Q: What does RPBE//rev-vdW-DF2 give for the reaction RuCl2(CO)3* → RuCl(CO)3* + Cl* on Ru/Si-terminated CsCl-type RuSi(110) precovered with 3.1 N(CH3)2 per nm² (0.97 nm² cell) (remark: the barrier may be too high, as the path starts above the reactants' lowest state; the surface itself rearranges)?
A: The TS energy vs. gas-phase reactant is 0.87 eV and the transition-state destabilization relative to the clean surface, both energies referenced to the gas (positive = less stable) is 1.86 eV.

Task: estimate the r²SCAN+rVV10 result for the removal of one surface atom as AuO(g) on Au(111) surface carrying 10.3 adsorbed oxygen atoms per nm², with no termination before adsorption (0.87 nm² cell) (remark: not checked against measurements; a rebuilt layer, which a real surface needn't reach; an upper bound).
Answer: ΔE_rem (minimum over sites found, any ligands supplied by the surface) 4.86 eV